Computed values

compound	symmetry	system	theory	remark	result
ZrSiO4	I41/amd	interstitial H, net spin 1 μB at charge 0 and 0 μB at charge -1, in a metastable form at charge 0	HSE	one charge is never the lowest (negative U); one vibration describes it poorly; such values missed their lab check	Huang–Rhys factor on the q = 0 potential energy surface, starting from the q = -1 structure 40; effective vibrational energy ħΩ of the charge 0 state along the 0/-1 configuration coordinate 44 meV; Huang–Rhys factor on the q = -1 potential energy surface, starting from the q = 0 structure 42; effective vibrational energy ħΩ of the charge -1 state along the 0/-1 configuration coordinate 54 meV; photoluminescence linewidth at 0 K for recombination of a valence-band hole with the defect in charge state -1 0.67 eV
N2O* → N2* + O* on Ir(111) at a MeCp precoverage of 1.9 nm⁻²	-	cell cross-section 1.61 nm^2	r2SCAN+rVV10//rev-vdW-DF2	not checked against measurements	reaction energy E_rxn, non-interacting separate adsorbates -2.18 eV
InGaZnO4 with an amorphous structure	-	Zn atom (bonded to 4 O; 3.81 Å from the defect) at an O vacancy with one H 2.6 Å away (charge -1; as H on metal; the missing O was bonded to 1 In, 1 Ga and 1 Zn; the metals nearest to the vacant site are In at 1.5 Å, Ga at 1.6 Å, Ga at 2.6 Å, Ga at 3.5 Å and Ga at 3.6 Å)	r²SCAN	not checked against measurements; a learned potential made the glass; the structure isn't a minimum in HSE06; metals trap two of the electrons, and in HSE06 such forms are almost never as stable as charge +1; without the cell's charged background, about 0.2 eV higher per unit of positive charge; with the core hole its sign may differ	Zn 1s XPS binding energy shift (initial-state approximation) referenced to the mean of all Zn sites in the defect-free film -0.39 eV; Zn 1s BE shift (initial state only, same atom, defective minus pristine) -0.23 eV
the gas-phase dissociative electron attachment e⁻ + Se(NHMe)(NEtMe) → Se(NHMe)⁻ + NEtMe	-	-	CCSD(T)//ωB97X-D3(BJ)	not checked against measurements	0 K thermochemical threshold energy 0.52 eV